DFT results

## an N vacancy with added H and F near the interface of Si3N4 on the polar faces of GaN, 1.2 Å into the amorphous Si3N4 from interface 1, the Ga face, (0001), of GaN against Si3N4
hybrid DFT (HSE06) results
remark: one site in one model; a metastable level; this method missed its lab check
E(0/-1) − E_V, with E_V of GaN: 2.87 eV

## O vacancy with 2 N in place of 2 O beside it near the interface of Al2SiO5 on GaN(0001), 0.8 Å into amorphous Al2SiO5 from interface 1 (Ga face, (0001), of GaN)
TASK results
remark: one site in one model; involves a charge at which two N have bonded as N2 or its anion; the defect moves or rebonds away from this site; includes a wider rearrangement of the stack; an unsure charge correction; the same calculation in HSE06 missed its lab check
E(+4/+3) − E_V, with E_V of GaN: 0.40 eV

## O-vacancy defect near the interface between HfO2 and GaN(0001), 0.8 Å into amorphous HfO2 from interface 1 (Ga face, (0001), of GaN)
hybrid DFT (HSE06) results
remark: one site in one model; one charge is only metastable; includes a wider rearrangement of the stack; this method missed its lab check
E(0/-1) − E_V, with E_V of GaN: 4.39 eV
E(0/-2) − E_V, with E_V of GaN: 4.31 eV

## oxygen vacancy with an added hydrogen atom near the interface of SiO2 deposited on the polar faces of GaN, 1.2 Å into amorphous SiO2 from interface 1 (Ga face, (0001), of GaN)
hybrid DFT (HSE06) results
remark: one site in one model; the passivant doesn't stay bonded at the defect; includes a wider rearrangement of the stack; this method missed its lab check
E(+3/+1) − E_V, with E_V of GaN: 1.63 eV

## missing nitrogen atom near the interface of Al0.5Ga0.5N coherently grown on GaN(0001), d = 4.1 Å from interface 2 into Al0.5Ga0.5N, the N face (000-1) of GaN against Al0.5Ga0.5N, Al_2Ga_2 coordination
HISS results
remark: one site in one model; the same calculation in HSE06 missed its lab check
E(+3/+1) − E_V, with E_V of GaN: 0.79 eV
E(+1/0) − E_V, with E_V of GaN: 3.59 eV
E(0/-1) − E_V, with E_V of GaN: 3.89 eV